We ran r2SCAN+rVV10 on a free-standing (011) film of 8 cation layers cut from polar orthorhombic (Pca21) Hf0.5Zr0.5O2 (polar axis c, Hf and Zr in alternate planes, with 1 × (O replaced by N on the positive face and H⁺ added on the negative face) per 37 Å² cell) (remark: not checked against measurements) and found that its ECoN in cation layer 1 (numbered from the positive face of the polarization) is 5.3, its ECoN in cation layer 2 (numbered from the positive face of the polarization) is 6.6, its ECoN in cation layer 3 (numbered from the positive face of the polarization) is 6.8, its ECoN in cation layer 4 (numbered from the positive face of the polarization) is 6.7, its ECoN in cation layer 5 (numbered from the positive face of the polarization) is 6.7 and its ECoN in cation layer 6 (numbered from the positive face of the polarization) is 6.7.